ScCl₃ + Ga(CH₃)₃ → Sc(CH₃)Cl₂ + Ga(CH₃)₂Cl (gas-phase ligand exchange) by collision-limit rate theory on PW6B95-D3(BJ)//ωB97X-D3(BJ) (remark: not checked against measurements; no saddle was found, and the real rate may be far lower) -> upper bound on log10(k_∞/cm³ molecule⁻¹ s⁻¹) at 100 °C -17.5, upper bound on log10(k_∞/cm³ molecule⁻¹ s⁻¹) at 200 °C -15.5, upper bound on log10(k_∞/cm³ molecule⁻¹ s⁻¹) at 300 °C -14.2, upper bound on log10(k_∞/cm³ molecule⁻¹ s⁻¹) at 400 °C -13.2
near-interface N vacancy in Al₂SiO₅/GaN(0001), 1.5-Å depth in GaN relative to interface 1, (0001) (Ga-polar) GaN face adjoining Al₂SiO₅, bonded to 4 Ga atoms by hybrid DFT (HSE06) (remark: one site in one model; a charge may be bound only by the small cell) -> net spin magnetic moment in charge state -2 1 μB, shortest Ga···Ga separation across the vacancy, charge state -2 2.54 Å, peak single-atom spin from Hirshfeld population analysis, on Ga, in the -2 charge state 0.16 μB
Ru at the Rh(111)/TaN(0001) coincidence interface with Ta-terminated WC-type TaN, Γ = 1/1.00 atoms/nm², 16:13 interface supercell, twisted by 13.9°, TaN lattice strained 1.5% and 1.5% by DFT (r2SCAN) (remark: not checked against measurements; an idealized interface, with no sites tried inside the TaN; the host has moments that may be an artifact; the conductor would break within itself first) -> solute segregation energy to the free TaN fracture surface relative to a substitutional site in bulk Rh (negative if bound) -0.50 eV
diamond cubic Si (Fd-3m), Ga on Si's site next to interstitial Ni, charge 0, spin 1/2, about Cs symmetry, nucleus: Si with 4 Si at 2.34 to 2.46 Å and 1 Ni at 2.36 Å, 2.36 Å from the atom with the most spin, mean of 2 alike by r²SCAN on HSE06 geometries -> ∫(ρ↑ − ρ↓) dV over the atom's Voronoi cell 0.004 electrons
ordered Mg₀.₁₂₅Zn₀.₈₇₅Se (#216), titanium substituting for zinc, chemically ordered alloy, 4b site, 4 Se neighbors, mean bond length 2.47 Å by DFT (r2SCAN) -> nearest-neighbour Ti–Se distance, charge state +1 2.51 Å, off-center distance of the Ti dopant, charge state +1 0.04 Å, nearest-neighbour Ti–Se distance, charge state 0 2.59 Å, off-center distance of the Ti dopant, charge state 0 0.01 Å
NH2 adsorbed on β-Si3N4(0001) with 6.0 Cl and 6.0 NH per nm², coverage 0.67 per nm², reacted: its N on 1 Si, Cl came loose from the slab, and in the surface 1 Si-Cl bond opened by ωB97M-V//r²SCAN+rVV10 (remark: not checked against measurements; other products may be lower) -> reactive adsorption energy from the gas (negative if exothermic) -0.74 eV
Si vacancy near the interface of SiO₂ on the (0001) and (000-1) faces of 4H-SiC, 4H-SiC(0001) Si-face/SiO₂, interface no. 1, 0.7 Å on the semiconductor side by TASK (remark: one site in one model; a metastable level in HSE06; the defect moves or rebonds away from this site; includes a wider rearrangement of the stack; its rebonding leaves an atom further out short of a bond; a broken-symmetry spin state; the same calculation in HSE06 missed its lab check) -> E_t − E_v (0/-1), 4H-SiC 1.40 eV
a-InGaO (In:Ga = 3:1), O atom (bonded to 4 In; 3.30 Å from the defect) at an O vacancy (charge 0; the missing O was bonded to 3 In and 1 Ga; nearest metals In at 1.5 Å, In at 2.4 Å, Ga at 2.5 Å, In at 2.6 Å and In at 2.8 Å) by DFT (r2SCAN) (remark: not checked against measurements; a learned potential made the glass; it may ionize in a larger cell; includes a lasting rearrangement of the glass; with the core hole its sign may differ) -> initial-state ΔBE(O 1s) vs. the O mean in the defect-free film 0.20 eV, initial-state O 1s core-level binding energy shift relative to the same atom in the defect-free structure -0.16 eV
amorphous In2O3, O atom (bonded to 4 In; 3.57 Å from the defect) at an O vacancy holding one H (charge +1; as H on metal; the missing O was bonded to 4 In; nearest metals In at 2.0 Å, In at 2.3 Å, In at 2.4 Å, In at 2.8 Å and In at 4.0 Å) by DFT (r2SCAN) (remark: such values missed their lab check; a learned potential made the glass) -> C_Q (e²qQ/h) of ¹⁷O -2.68 MHz, EFG asymmetry parameter η 0.25
Si2N2O (Cmc21), Ni on Si's site, charge -2, spin 1, about C1 symmetry, nucleus: Si with 1 O at 1.65 Å and 3 N at 1.65 to 1.76 Å, 2.99 Å from the atom with the most spin by PBEsol on HSE06 geometries (remark: the isotropic part lacks core polarization) -> A_iso(²⁹Si) 2.48 MHz, b(²⁹Si) (A∥ = a + 2b) -0.35 MHz
gaseous Si(iBu)Cl2, name: dichloro(isobutyl)silicon by binary-encounter-Bethe (BEB) theory on G0W0 levels//ωB97X-D3(BJ) (remark: not checked against measurements) -> electron-impact TICS at 70 eV 21.6 Å², electron-impact TICS at 100 eV 20.7 Å², electron-impact TICS at 200 eV 16.0 Å², electron-impact TICS at 500 eV 9.14 Å², electron-impact TICS at 1000 eV 5.48 Å²
diffusion of subsurface P toward the Al/Sc-terminated Al₃Sc(111) surface, 1.1 P/nm², most stable site at 2.15–4.3 Å depth → most stable site at depth ≤ 2.15 Å by r²SCAN+rVV10 on rescaled rev-vdW-DF2 geometries (remark: not checked against measurements; a host atom moved far off its site; metastable, as a structure with a displaced host atom lies over 1 eV lower; the saddle leads to a state with a displaced host atom; not the effective barrier, as the route passes a lower minimum that would trap the atom) -> energy of the saddle point relative to the starting site, without zero-point energy 0.40 eV
bare (100) surface of MgO, etch step COF2(g) → COF (on 1 Mg and 1 O) + F (on 2 Mg), with the surface's Mg-O parted (COF2 breaking its C-F bond), simulation box with 1.41 nm² in-plane area by HSE06-D3(BJ)//r²SCAN+rVV10 (remark: not checked against measurements; a lower path may exist; the path starts from an adduct; the product is barely a minimum; the saddle covers only a later part of the step; the saddle covers only part of the step; the saddle may be that of another motion) -> E_a (reverse) 0.01 eV
reactant complex of the gas-phase oxidative addition Rh(C2H4)(acac) + CH4 → RhH(C2H4)(acac)(CH3), singlet; acac: acetylacetonate by ωB97X-D3(BJ) -> d(C–H) for the bond broken by the reaction 1.13 Å, Mayer bond order of the C–H bond broken in the reaction 0.83, distance between the Rh and C atoms that become bonded in the reaction 2.41 Å, Mayer bond order for the rhodium–carbon bond established in the course of the reaction 0.26, distance between the Rh and H atoms that become bonded in the reaction 1.87 Å, Mayer bond order for the rhodium–hydrogen bond established in the course of the reaction 0.20
bare AlN(10-10) surface, surface N atom (bonded to 2 Al, and to C of the adsorbate; 0.1 Å above the adsorbate-free surface's top heavy atom; one of 2 alike) beside reacted hexafluorobutadiene (split into 3 × F (on Al) and C4F3 (on Al and N)), adsorbate coverage of 1.08 per nm² by HSE06 ΔSCF on r²SCAN+rVV10 geometries (remark: its lab check passed, but had no case like this; other products may be lower) -> E_B(N 1s) (adsorbate-free surface E_vac = 0, calibrated to one experimental line) 403.23 eV, nitrogen 1s core-electron binding energy shift (ΔCEBE) from the same level in the substrate 2.11 eV
amorphous In-Ga-Zn oxide (In:Ga:Zn = 3:2:1), O atom (bonded to 1 In and 2 Ga at 1.84 to 2.07 Å), defect-free, quenched sample 8 by DFT (r2SCAN) (remark: such values missed their lab check; a learned potential made the glass) -> C_Q (e²qQ/h) of ¹⁷O 4.88 MHz, EFG asymmetry parameter η 0.33
CH3CHCHC(CH3)O adsorbed on Al-terminated NiAl(100) by optB88-vdW//rev-vdW-DF2 (remark: the same calculation in rev-vdW-DF2 missed its lab check on binding energies) -> ΔG_ads (harmonic approximation, 200 °C, 10 Pa) -1.98 eV, ΔG_ads (harmonic approximation, 300 °C, 10 Pa) -1.68 eV, ΔG_ads (harmonic approximation, 400 °C, 10 Pa) -1.38 eV
(001) silicon with Hf₀.₅Zr₀.₅O₂ over an interlayer of SiO₂, Zr atom (bonded to 6 O at 1.98 to 2.21 Å; 4.4 Å from the defect's centre; 4.9 Å into the amorphous Hf0.5Zr0.5O2 from the SiO2/Hf0.5Zr0.5O2 interface nearest the channel's upper face) at interstitial H (charge +1; 4.9 Å into the amorphous Hf0.5Zr0.5O2 from the SiO2/Hf0.5Zr0.5O2 interface nearest the channel's upper face) in a stack by r²SCAN ΔSCF on HSE06 geometries (remark: atoms' shifts narrowly missed their lab check; one small model of the interface; without the defect, a final state kept from drawing electrons into an empty level; a final state kept from drawing electrons into an empty level) -> E_B(Zr 3d, with defect) − E_B(Zr 3d, same atom without defect) 0.05 eV
CH₃OH adsorbed on the Ru(10-15) surface with 1.8 preadsorbed Cp ligands per nm², slab area 1.69 × 10⁻¹⁴ cm² per cell by RPBE//rev-vdW-DF2 (remark: the same calculation in rev-vdW-DF2 missed its lab check on clean surfaces) -> energy of adsorption (negative = exothermic) -0.15 eV
an O vacancy near the interface of Al2O3 on Al0.25Ga0.75N(0001), 3.1 Å into the amorphous Al2O3 from interface 1, the Ga face, (0001), of Al0.25Ga0.75N against Al2O3, at a site bonded to 3 Al by HISS (remark: one site in one model; not converged with the cell's size; a lower structure may be missing; the same calculation in HSE06 missed its lab check) -> (+2/0) charge transition level above the VBM of Al₀.₂₅Ga₀.₇₅N 3.54 eV
adlayer of ZrCp on Al-terminated D023-ZrAl3(110), slab area 1.47 × 10⁻¹⁴ cm² per cell by r²SCAN+rVV10//rev-vdW-DF2 (remark: not checked against measurements; a forced packing, past saturation) -> average formation energy per adsorbate at a coverage of 4.8 nm⁻², relative to bulk Zr and gas-phase CH₄ and H₂ 4.99 eV
a-InZnO (In:Zn = 1:2), In atom (bonded to 5 O; 3.27 Å from the defect) at interstitial H (charge -1; as H on metal; nearest metals Zn at 1.6 Å, In at 2.2 Å, Zn at 2.4 Å, Zn at 3.1 Å and In at 3.3 Å) by DFT (r2SCAN) (remark: such values missed their lab check, which had only other elements; a learned potential made the glass; usually not the lowest form at this charge; the sign means little, as η is near 1) -> ¹¹⁵In quadrupolar coupling constant C_Q 210 MHz, EFG asymmetry parameter η 0.91
rutile TiO₂, vacancy–gallium complex (v_O–Ga_Ti), charge +2, spin 1/2, about C1 symmetry, nucleus: Ti with 6 O at 1.90 to 2.01 Å, 4.44 Å from the atom with the most spin by hybrid DFT (HSE06) -> principal value of A(⁴⁷Ti) with the smallest magnitude -0.45 MHz, intermediate-magnitude principal value of the ⁴⁷Ti hyperfine tensor -0.49 MHz, largest-magnitude principal value of the ⁴⁷Ti hyperfine tensor -0.92 MHz, core contribution to A_iso(⁴⁷Ti) 0.01 MHz
cubic GaAs, nickel substituting for gallium, uncharged, 3 unpaired e⁻ by hybrid DFT (HSE06) (remark: from a small supercell, whose images affect the defect strongly) -> minimum nickel–arsenic separation r_min 2.38 Å, radial force constant of the shortest Ni–As pair 5.5 eV/Å², distance from Ni to each of its 2nd to 4th closest As neighbours 2.38 Å, bond-stretching force constant between nickel and each of its 2nd to 4th closest arsenic atoms 4.6 eV/Å²
ZnO(0001) (wurtzite, hydroxylated, 5.6 bridging OH/nm²), surface Zn atom (bonded to 4 O; 1.3 Å below the adsorbate-free surface's top heavy atom; one of 3 alike) beside intact adsorbed SiHCl3, adsorbate coverage of 0.92 per nm² by r²SCAN on r²SCAN+rVV10 geometries (remark: the slab has an unscreened polarization field; at best metastable, as a reacted form is lower; a bond of the surface opens) -> Bader charge on Zn in the ground state 1.29 e, q_Bader(Zn) with the core hole (hole charge included) 1.85 e, difference between the highest and lowest initial-state Zn 2p3/2 shifts of like atoms 0.13 eV
the gas-phase silylation NiCl2 + SiHCl3 → Ni(SiCl3)Cl + HCl by ωB97X-D3(BJ) -> standard entropy of activation at 298 K (p° = 1 bar) on the triplet surface with respect to infinitely separated reactants -140.1 J/(mol K), vibrational zero-point energy of the triplet transition state relative to that of the isolated reactants -6.5 kJ mol⁻¹
Pd₂Si (#189), B bound to the Si vacancy, minimum-energy V_Si site, B neighbors: 9 Pd by DFT (r2SCAN) -> B vibrational energy ħω (lowest of three modes, frozen host lattice) 31 meV, energy quantum of the second-highest of the three localised boron vibrations with the host held fixed 31 meV, ħω_max of the three B modes (fixed host) 50 meV
diffusion of the pair of substitutional Ag and a vacancy on Si sites in bulk C11b WSi2 by RPBE (remark: not checked against measurements) -> activation energy for migration 0.72 eV
MoP (P-6m2), Ni migration by the vacancy mechanism, on P's site, paired with a vacancy of P by PBEsol on r²SCAN geometries (remark: the same calculation in r2SCAN missed its lab check; an upper bound) -> diffusion activation energy at constant vacancy concentration 1.85 eV
a-InZnO (In:Zn = 2:1), O atom (bonded to 3 In and 1 Zn at 2.05 to 2.18 Å), non-defective cell, melt-quench realization 8 by HSE06 on r²SCAN geometries (remark: such values missed their lab check; a learned potential made the glass) -> C_Q (e²qQ/h) of ¹⁷O -1.17 MHz
an intermediate of the gas-phase protolysis RhClF5 + HCl → RhCl2F4 + HF, quartet, whose only reacting bonds are the old Rh-F and the new H-F, off the path by ωB97X-D3(BJ) -> distance between the H and F atoms that become bonded in the reaction 0.97 Å, Mayer bond order for the hydrogen–fluorine bond established in the course of the reaction 0.80
gas-phase protolysis SiH3N(CH3)2 + HN(CH3)2 → SiH2(N(CH3)2)2 + H2 by transition-state theory with Eckart tunneling on PBE0-D3(BJ)//ωB97X-D3(BJ) (remark: the same calculation in ωB97M-V missed its lab check on rates) -> log10(k_∞/cm³ molecule⁻¹ s⁻¹) at 100 °C -29.8, log10(k_∞/cm³ molecule⁻¹ s⁻¹) at 200 °C -26.9, log10(k_∞/cm³ molecule⁻¹ s⁻¹) at 300 °C -24.9, log10(k_∞/cm³ molecule⁻¹ s⁻¹) at 400 °C -23.4